{"formula": "KLi2As", "sg": "Pmmn", "xc": "PBEsol+D3(BJ)", "calculated bandgap energy [eV]": 0.69}